When the (010) surface of Cd2ZnSeTe2 (space group Cmc21) (11.4 Å film) is calculated with HSE, the ionization potential is 5.89 eV.

When the (100) surface of SrCa4S5 (space group C2/m) (11.6 Å film) is calculated with HSE, the ionization potential is 5.05 eV.

When a nanosheet of GeSSe (space group Pmm2) (1-layer) is calculated with r²SCAN+rVV10 (remark: doubtful), the ionization potential is 4.77 eV.

We ran HSE on the (001) surface of Ca2MgO3 (space group Immm) (4.9 Å film) and found that its ionization potential is 3.75 eV.